Computed values

intermetallic Ag2Cu2Al3 (space group R3m, no. 160), V_Al (q = 0) (next to 6 Al and 6 Cu), 28-atom cell, from the pure elements by DFT-PBEsol => formation energy 1.63 eV
intermetallic Ti3Pd4 (space group R-3, no. 148), V_Ti (q = 0), 28-atom cell, Pd-rich by DFT (r2SCAN) => formation energy 0.23 eV
BeZnSn2As4 (beryllium zinc tin arsenide) (space group I-42m, no. 121), Zn_Sn (q = 0), 32-atom cell, from the pure elements by DFT (r2SCAN) => formation energy 1.08 eV
HfMoN (hafnium molybdenum nitride) (space group P3m1, no. 156), V_N (q = 0), 27-atom cell, from the pure elements by SCAN+rVV10 (remark: doubtful: it includes the strain energy of another functional's geometry) => formation energy 3.05 eV
intermetallic ScIr2In (space group P4/mmm, no. 123), V_Ir (q = 0), 32-atom cell, from the pure elements by DFT-PBEsol => formation energy 1.35 eV
intermetallic CoPt2Al (space group P4/mmm, no. 123), V_Co (q = 0), 32-atom cell, from the pure elements by DFT (r2SCAN) (remark: doubtful: it includes the strain energy of another functional's geometry) => formation energy 0.41 eV
Hf4ZrS10 (hafnium zirconium sulfide) (space group P-3m1, no. 164), V_S (q = 0) (site 2 of 5), 60-atom cell, from the pure elements by r²SCAN+D3(BJ) => formation energy 4.67 eV
Ga6NP5 (space group C222, no. 21), O_i (q = 0), 24-atom cell, from the pure elements by DFT-PBEsol => formation energy -1.36 eV
Ba3Cu2O5S2Sc2 (space group I4/mmm, no. 139), V_O (q = 0) (site 1 of 2), 28-atom cell, from the pure elements by hybrid DFT (HSE06) (remark: doubtful: it includes the strain energy of another functional's geometry) => formation energy 6.47 eV
NbCoP (niobium cobalt phosphide) (space group P31m, no. 157), V_Co (q = 0), 27-atom cell, from the pure elements by hybrid DFT (HSE06) (remark: doubtful: it includes the strain energy of another functional's geometry) => formation energy 0.84 eV
InGa3S4 (space group R3m), neutral Ga interstitial, 32-atom cell, from the pure elements by r²SCAN+D3(BJ)-ATM => formation energy 2.17 eV
Pb2SeTe (space group Pmmn, no. 59), Pb_Te (q = 0), 32-atom cell, from the pure elements by SCAN (remark: doubtful: it includes the strain energy of another functional's geometry) => formation energy 1.86 eV
intermetallic Ti6Ir7Al16 (space group Fm-3m, no. 225), O_i (q = 0), 29-atom cell, from the pure elements by DFT-PBEsol (remark: doubtful) => formation energy -5.02 eV
monazite LaO4P, V_O (q = 0) (site 3 of 4), 24-atom cell, from the pure elements by MACE-MPA-0+D3(BJ) (machine-learned potential) => formation energy 5.06 eV
Ge7Si9 (space group Cm, no. 8), V_Si (q = 0) (site 7 of 9), 48-atom cell, Ge-rich by hybrid DFT (HSE06) (remark: doubtful: it includes the strain energy of another functional's geometry) => formation energy 4.25 eV
As6BiK3Se12 (space group P-3, no. 147), Se_i (q = 0), 44-atom cell, from the pure elements by hybrid DFT (HSE06) (remark: doubtful: it includes the strain energy of another functional's geometry) => formation energy 0.71 eV
intermetallic HfPtNi4 (space group F-43m, no. 216), V_Ni (q = 0), 24-atom cell, from the pure elements by DFT (r2SCAN) => formation energy 1.51 eV
intermetallic TaRu2Pt (space group P4/mmm, no. 123), Ta_Pt (q = 0), 32-atom cell, from the pure elements by DFT (r2SCAN) => formation energy 1.60 eV
Cd2HfSnO6 (cadmium hafnium tin oxide) (space group R3, no. 146), V_O (q = 0) (site 2 of 2), 30-atom cell, from the pure elements by SOGGA (remark: doubtful: it includes the strain energy of another functional's geometry) => formation energy 3.85 eV
intermetallic AuSn3 (space group C2, no. 5), V_Sn (q = 0) (14-fold site), 32-atom cell, Sn-rich by PET-OMat-S (machine-learned potential) => formation energy 0.56 eV
intermetallic VMnNi14 (space group P4/mmm, no. 123), Mn_Ni (q = 0) (site 2 of 5), 32-atom cell, from the pure elements by DFT-PBEsol => formation energy -0.24 eV
Pb7S2Se2Te3 (space group C2/m), neutral Pb vacancy (site 1 of 4), 42-atom cell, from the pure elements by SevenNet-0 (machine-learned potential) => formation energy 1.07 eV
GeTe, V_Te (q = 0) in a sheet, 32-atom cell, Te-rich by DFT-PBEsol => formation energy 1.80 eV
KLiZnTe2 (potassium lithium zinc telluride) (space group I-4m2, no. 119), Li_i (q = 0), 25-atom cell, from the pure elements by hybrid DFT (HSE06) (remark: doubtful: it includes the strain energy of another functional's geometry) => formation energy 1.18 eV
YAuSi (yttrium gold silicide) (space group P63mc, no. 186), V_Au (q = 0), 24-atom cell, from the pure elements by DFT-PBEsol => formation energy 2.03 eV
intermetallic Ta2NbNi3Al6 (space group Cm, no. 8), Nb_Al (q = 0) (site 1 of 6), 36-atom cell, from the pure elements by PET-OMAD-S (machine-learned potential) => formation energy 0.21 eV
Ti3NbCo8 (space group Cm), neutral Co vacancy (site 1 of 4), 36-atom cell, from the pure elements by SOGGA11 (remark: doubtful: it includes the strain energy of another functional's geometry) => formation energy 1.05 eV
Zr2Ta2WC5 (zirconium tantalum tungsten carbide) (space group C2/m, no. 12), V_C (q = 0) (next to 2 Ta and 4 Zr), 30-atom cell, from the pure elements by r²SCAN+SOC (remark: doubtful: it includes the strain energy of another functional's geometry) => formation energy 0.70 eV
intermetallic MoNi14Ga (space group P4/mmm, no. 123), V_Ni (q = 0) (site 2 of 5), 32-atom cell, from the pure elements by PET-OMat-S (machine-learned potential) => formation energy 1.31 eV
intermetallic Ta3Mo5 (space group Im-3m, no. 229), Ta_Mo (q = 0) (next to 8 Mo), 32-atom cell, Mo-rich by hybrid DFT (HSE06) (remark: doubtful: it includes the strain energy of another functional's geometry) => formation energy 0.06 eV
intermetallic Ir2CoNiAl4 (space group P4/mmm, no. 123), O_i (q = 0), 32-atom cell, from the pure elements by DFT-PBEsol => formation energy -1.33 eV
TaZrS4 (tantalum zirconium sulfide) (space group P2/m, no. 10), V_Zr (q = 0), 24-atom cell, from the pure elements by HSE06+D3(BJ) (remark: doubtful: it includes the strain energy of another functional's geometry) => formation energy 5.14 eV